Within r2SCAN+rVV10, Mn2Sc2S5 (space group P2/m) is found to have a net magnetic moment of 0.00 μB/atom. Within r2SCANh, Ba2Co2O5 (space group P2_1) is found to have a net magnetic moment of 0.00 μB/atom. Within r2SCAN+rVV10, Ni2MoS5 (space group P3m1) (remark: the magnetic order is undecided) is found to have a net magnetic moment of 0.02 μB/atom. Within r2SCAN meta-GGA, HfZr3W3 (space group P6mm) is found to have a net magnetic moment of 0.00 μB/atom. YAu3O3 (space group I4132) was studied in r2SCAN meta-GGA, where its net magnetic moment equals 0.00 μB/atom. YReN3 (space group Pnma) was studied in r2SCAN meta-GGA, where its net magnetic moment equals 0.00 μB/atom. Hf3MoN6 (space group P2_1/c) was studied in r2SCAN meta-GGA, where its net magnetic moment equals 0.00 μB/atom. V4WO9 (space group P-1) was studied in r2SCAN+U, where its net magnetic moment equals 0.14 μB/atom. ZrNbSi2 (space group Pmmn) was studied in r2SCAN meta-GGA, where its net magnetic moment equals 0.00 μB/atom. Within r2SCAN meta-GGA, TaAs (space group P6_3/mmc) is found to have a net magnetic moment of 0.00 μB/atom. Bi2SnTe5 (space group C2/m) was studied in r2SCAN+rVV10, where its net magnetic moment equals 0.00 μB/atom. Ti2RuAl (space group Fm-3m) was studied in DFT (PBEsol), where its net magnetic moment equals 0.00 μB/atom. Within r2SCAN meta-GGA, LaYMgO4 (space group P2_1/m) is found to have a net magnetic moment of 0.00 μB/atom. Be4CN (space group R-3m) was studied in r2SCAN meta-GGA, where its net magnetic moment equals 0.00 μB/atom. Within r2SCAN+rVV10, Sc2MgGeP4 (space group P2_1/m) is found to have a net magnetic moment of 0.00 μB/atom. Within r2SCAN meta-GGA, RuIr3 (space group P63/mmc) is found to have a net magnetic moment of 0.00 μB/atom. GeW2O7 (space group P2_1) was studied in r2SCAN+U+rVV10, where its net magnetic moment equals 0.00 μB/atom. RuAu3P3 (space group P2_1) was studied in r2SCAN+rVV10, where its net magnetic moment equals 0.00 μB/atom. Zr2CuSi (space group P4/mbm) was studied in r2SCAN meta-GGA, where its net magnetic moment equals 0.00 μB/atom. NiSc2F10 (space group C2/m) was studied in r2SCAN meta-GGA, where its net magnetic moment equals 0.00 μB/atom. TmFe8Si4 (space group I4/mmm) was studied in r2SCAN meta-GGA (remark: 4f moments left out), where its net magnetic moment equals 1.45 μB/atom. AuAl (space group Pnma) was studied in r2SCAN meta-GGA, where its net magnetic moment equals 0.00 μB/atom. Within r2SCAN meta-GGA, Cu2PtSi (space group Cmcm) is found to have a net magnetic moment of 0.00 μB/atom. Within r2SCAN meta-GGA, SrZr2O5 (space group P1) is found to have a net magnetic moment of 0.00 μB/atom. Zr3Nb2Sn2Si (space group Cmcm) was studied in r2SCAN meta-GGA, where its net magnetic moment equals 0.09 μB/atom. SnGeO (space group P-1) was studied in r2SCAN+rVV10, where its net magnetic moment equals 0.00 μB/atom. Fe3GaO6 (space group Ia-3) was studied in r2SCAN+U, where its net magnetic moment equals 0.00 μB/atom. Within r2SCAN+U, V2AsO6 (space group C2) is found to have a net magnetic moment of 0.33 μB/atom. Within r2SCAN meta-GGA, W4Zn3 (space group Cm) is found to have a net magnetic moment of 0.00 μB/atom. Within r2SCAN meta-GGA, ScNi4Si3 (space group Pmmn) is found to have a net magnetic moment of 0.00 μB/atom. Within r2SCAN meta-GGA, LiMgCo2Mn4S8 (space group P-42m) is found to have a net magnetic moment of 0.81 μB/atom. Within r2SCAN+rVV10, BeGeW2Te6 (space group P1) is found to have a net magnetic moment of 0.00 μB/atom.